First-principles data

amorphous InGaZnO4, O atom (bonded to 2 In and 1 Ga; 3.90 Å from the defect) at interstitial H (charge +1; as a hydroxyl; nearest metals In at 2.4 Å, In at 2.6 Å, Ga at 2.9 Å, In at 3.0 Å and Ga at 3.1 Å) by r2SCAN meta-GGA (remark: not checked against measurements; a learned potential made the glass; without the cell's charged background, about 0.2 eV higher per unit of positive charge; with the core hole its sign may differ) -> initial-state O 1s binding-energy shift (relative to its element's mean in the defect-free film) -0.30 eV, initial-state O 1s binding-energy shift (relative to the same atom without the defect) 0.17 eV
amorphous multicomponent oxide with In, Ga and Zn cations in a mole ratio of 4:1:1, O atom (bonded to 2 In and 1 Ga; 1.66 Å from the defect) at interstitial H (charge +1; as a hydroxyl; nearest metals In at 2.7 Å, In at 2.8 Å, In at 2.9 Å, In at 3.0 Å and In at 3.1 Å) by HSE06 on r²SCAN geometries (remark: such values missed their lab check; a learned potential made the glass; includes a lasting rearrangement of the glass) -> quadrupole coupling C_Q of ¹⁷O 2.97 MHz
bare W(110) surface, MoCl5 adsorbed on a full inhibitor layer of methanethiol (bound by MeSH → CH3S* + ½ H2; 8.1 per nm²), 1.48 nm² cell by r²SCAN+rVV10 (remark: the adsorbed precursor is ionized, so this holds only at about one per cell) -> shortest distance from the molecule's Mo to an inhibitor's H 2.87 Å, height of the precursor's Mo above the undisturbed layer's top heavy atom 2.9 Å, net Bader charge of the adsorbed molecule -0.92 e
gas-phase reaction [InCl2Br]2 → 2 InCl2Br by ωB97M-V//PBE0-D3(BJ) -> dissociation enthalpy at 298 K 123.5 kJ/mol, Gibbs energy of reaction at 298 K and 1 bar 69 kJ/mol, Gibbs energy of reaction at 500 K and 1 bar 29 kJ/mol, Gibbs energy of reaction at 700 K and 1 bar -11 kJ/mol
gaseous CoF4, name: cobalt tetrafluoride by ωB97M-V//ωB97X-D3(BJ) -> Co 3d share of the extra electron's orbital in the relaxed anion 75 %, F 2p share of the extra electron's orbital in the relaxed anion 24 %, root-mean-square radius of the extra electron's orbital in the relaxed anion 1.1 Å
CH3C(C)(CH3)NH2 on the (110) surface of molybdenum by rev-vdW-DF2 -> shortest bond from adsorbate C to surface Mo 2.09 Å, shortest bond from adsorbate N to surface Mo 2.30 Å, longest C-C bond length within the adsorbate 1.54 Å, C-N bond length within the adsorbate 1.52 Å
clean NiSi(010) (Pnma setting, b the shortest axis), Ni atom (bonded to 8 C) of intact adsorbed NiCp2, coverage 0.89 per nm² by PBEsol ΔSCF on r²SCAN+rVV10 geometries (remark: not checked against measurements; the thin slab distorts; the surface is metastable, as it has a lower form; partly dissociated, with a bond stretched by over 18%; a charge-transfer final state, so the main line may lie higher; less sure for a transition metal in a compound) -> core-level Ni 2p3/2 binding-energy shift (relative to Ni bonded to 4 C in gaseous Ni(CO)4, after adding the adsorbate-free surface's work function) -3.83 eV
layered hexagonal AlN co-doped with 25 cat% Mg and 12.5 cat% Ta, held flat, clamped to the wurtzite phase's (0001) plane at +2% biaxial strain, one quasi-random Al30Mg12Ta6N48 cell by r²SCAN+rVV10 (remark: the same calculation in HSE06 missed its lab check) -> calculated band gap (counting any defect levels) 0.98 eV
Ti(C2H4)Br3 adsorbate on γ-phase TiAl(110) with Al termination by rev-vdW-DF2 -> net Bader charge on the adsorbate -2.24 e, work function change on adsorption (one adsorbate per 1.37 nm²) 0.26 eV, highest harmonic wavenumber of the adsorbate 2985 cm-1
C (Fd-3m), substitutional N impurity, charge +1, no free-carrier scattering, 1e20 defects/cm³ by r²SCAN + T-matrix and Boltzmann transport (remark: this method missed its lab check on dopants that give free carriers) -> reduction of the lattice thermal conductivity at 300 K 22 %, added thermal resistivity at 300 K 0.12 m K/kW
reaction Ru(acac)2(CO)2(g) + 19/3 O3(g) → Ru(s) + 6 CO2(g) + 6 CO(g) + 7 H2O(g), acac: acetylacetonate by ωB97M-V with measured sublimation enthalpies (remark: this method missed its lab check) -> reaction enthalpy at 298 K -48.74 eV
Ti2Pd3 (Cmcm), r2SCAN structure, axes c < b < a by HSE06 hybrid DFT -> mean Fermi velocity 4.04 ×10⁵ m/s
amorphous La2Si2O7 network, reaction Si-O + H2O → Si-OH + H-O of one molecule with one Si-O bond, at one 1.61 Å bond picked for a low transition state, with the attacked Si bonded to 4 O, and the leaving O to 1 Si and 2 La at angles of 115° and 144° to the bond by r²SCAN+rVV10 (remark: a learned potential made the glass; other bonds change too) -> zero-point correction to the energy of the molecule beside the bond before it reacts (relative to the free gas and the empty glass) 0.11 eV
freestanding AlN thin film with (0001) orientation and 6 cation layers derived from the wurtzite structure (P63mc), 2×2 cell, with 3 × (NH2⁻ added on the positive face and H⁺ added on the negative face) per 33 Å² cell by HSE06 on r²SCAN+rVV10 geometries (remark: not checked against measurements; sensitive to the arrangement of H; the k-mesh can miss a band edge) -> electron affinity (from the bulk band edge, polarization's positive face) 0.69 eV, electron affinity (from the bulk band edge, polarization's negative face) -0.91 eV
ordered Hf0.5Zr0.5O2 (Pc), La replacing Zr, polar orthorhombic phase, Hf and Zr in alternate (001) planes, charge +2, spin 3/2, about C1 symmetry, nucleus: Zr with 7 O at 2.01 to 2.26 Å, 2.2 Å from the atom with the most spin by r²SCAN on HSE06 geometries (remark: a lower, rearranged state exists; the ground state is unsure; the defect's images may have set the spin's place; the isotropic part is numerically unsure by about 3 MHz; the isotropic part lacks core polarization; in a test radical the isotropic part was over 25% off the all-electron value) -> isotropic ⁹¹Zr hyperfine coupling a 5.35 MHz
SiH3N(CH3)2(ads) on CoSi(100) with Co/Si termination by detailed balance with unit sticking on r²SCAN+rVV10//rev-vdW-DF2 (remark: the same calculation in rev-vdW-DF2 missed its lab check on binding energies; some starts fell apart, so it may be short-lived; the slab's lower magnetic state isn't used) -> log10 of the desorption rate constant in s⁻¹ (200 °C) -5.9, log10 of the desorption rate constant in s⁻¹ (300 °C) -1.7, log10 of the desorption rate constant in s⁻¹ (400 °C) 1.3